a-Y40O60, Pd substituting for Y (PdY); HSE (remark: this method missed its lab check; a learned potential made the glass); σ[ε_vert(+1→0) − E_VBM] over sites 0.52 eV; σ[ε_vert(0→-1) − E_VBM] over sites 0.83 eV; σ[ε_vert(-1→0) − E_VBM] over sites 0.36 eV; σ[ε_vert(-1→-2) − E_VBM] over sites 0.17 eV; σ[ε_vert(-2→-1) − E_VBM] over sites 0.31 eV; σ[ε_vert(-3→-2) − E_VBM] over sites 0.20 eV
a-Ge29Sb20Te51; r2SCAN+rVV10 (remark: a learned potential made the glass; this method failed its lab check; its conductivities tend to be low); Allen-Feldman thermal conductivity at 100 K 0.145 W/m-K; Allen-Feldman thermal conductivity at 150 K 0.151 W/m-K; Allen-Feldman thermal conductivity at 200 K 0.153 W/m-K; Allen-Feldman thermal conductivity at 250 K 0.154 W/m-K; Allen-Feldman thermal conductivity at 400 K 0.155 W/m-K; Allen-Feldman thermal conductivity at 500 K 0.156 W/m-K
amorphous 64.2ZrO2-30.5SiO2-5.3Y2O3 (mol%); r2SCAN+rVV10 (remark: a learned potential made the glass; this method failed its lab check; its conductivities tend to be low); Allen-Feldman thermal conductivity at 600 K 0.998 W/m-K
amorphous 40ZnO-34.4SnO2-11.1In2O3-14.4WO3 (mol%); r2SCAN+rVV10 (remark: a learned potential made the glass); minimum thermal conductivity κ_min at 300 K from the Cahill model 0.89 W/m-K; Cahill minimum lattice thermal conductivity κ_min at high temperature 0.99 W/m-K; longitudinal sound velocity 4.81 km s⁻¹; transverse sound velocity 2.44 km s⁻¹
Fe48Co22Si19B11 metallic glass; r²SCAN (remark: a learned potential made the glass); harmonic heat capacity at 100 K 0.237 J/(g K); harmonic heat capacity at 150 K 0.341 J/(g K); harmonic heat capacity at 200 K 0.404 J/(g K); harmonic heat capacity at 250 K 0.443 J/(g K); harmonic heat capacity at 300 K 0.468 J/(g K); harmonic heat capacity at 400 K 0.497 J/(g K)
a-Sb22Ge20Se58; r2SCAN+rVV10 (remark: a learned potential made the glass); harmonic heat capacity at 100 K 0.208 J/(g K); harmonic heat capacity at 150 K 0.243 J/(g K); harmonic heat capacity at 200 K 0.260 J/(g K); harmonic heat capacity at 250 K 0.269 J/(g K); harmonic heat capacity at 300 K 0.274 J/(g K); harmonic heat capacity at 400 K 0.279 J/(g K)
amorphous 82SiO2-12.4Al2O3-5.6CaO (mol%); r2SCAN+rVV10 (remark: a learned potential made the glass; this method failed its lab check; its conductivities tend to be low); Allen-Feldman thermal conductivity at 100 K 0.450 W/m-K; Allen-Feldman thermal conductivity at 150 K 0.631 W/m-K; Allen-Feldman thermal conductivity at 200 K 0.758 W/m-K; Allen-Feldman thermal conductivity at 250 K 0.850 W/m-K; Allen-Feldman thermal conductivity at 400 K 1.01 W/m-K; Allen-Feldman thermal conductivity at 500 K 1.07 W/m-K
amorphous Ta64Al19Hf17 oxide; r2SCAN+rVV10 (remark: a learned potential made the glass; this method failed its lab check; its conductivities tend to be low); harmonic Allen-Feldman heat conductivity at 300 K 0.710 W/m-K; thermal diffusivity α at 300 K 0.310 mm²/s
amorphous 30.9Al2O3-52.9HfO2-16.2Y2O3 (mol%); r2SCAN+rVV10 (remark: a learned potential made the glass; this method failed its lab check; its conductivities tend to be low); harmonic Allen-Feldman heat conductivity at 300 K 0.875 W/m-K; thermal diffusivity α at 300 K 0.355 mm²/s
a-Ge12As5Se83; r2SCAN with HSE06's shift (remark: a learned potential made the glass); refractive index n at λ = 1550 nm 2.607
amorphous 47ZnO-21SiO2-17SnO2-15WO3 (mol%); r²SCAN (remark: a learned potential made the glass); ε(0) 11.244
amorphous 68.4ZrO2-16.4Ta2O5-15.1Al2O3 (mol%); r2SCAN with HSE06's shift (remark: a learned potential made the glass); calculated optical gap E_opt from Tauc extrapolation 4.956 eV; refractive index n at λ = 633 nm 2.067
a-O-In-Ga-Zn (14.3 at.% In, 14.3 at.% Ga and 14.3 at.% Zn, balance O), N-on-O substitution, mean across sites; HSE (remark: this method failed its lab check; a learned potential made the glass); effective U for charge state 0 -0.11 eV
a-In40O60, S substituting for O (SO); HSE (remark: this method missed its lab check; a learned potential made the glass; only 2 of 6 sites gave a value); σ[ε_vert(0→+1) − E_VBM] over sites 0.12 eV
amorphous 70.1ZrO2-16.9La2O3-13Al2O3 (mol%); r2SCAN+rVV10 (remark: a learned potential made the glass); gravimetric density 5.344 g cm⁻³; Young's modulus of elasticity 115.682 GPa; average coordination number of the cations 6.200; average bond length 2.197 angstrom; formation energy per atom (E_form) -3.623 eV/atom
a-Te33.33O66.67, missing O atom (VO), mean over sites; r²SCAN (remark: the same calculation in HSE06 failed its lab check; a learned potential made the glass); (+2/+1) double donor level above the valence band 1.96 eV; (+1/0) donor level above the valence band 1.13 eV; (0/-1) acceptor level above the valence band 2.41 eV; (-1/-2) double acceptor level above the valence band 1.64 eV; (+2/0) transition level above the valence band 1.55 eV; (0/-2) transition level above the valence band 2.03 eV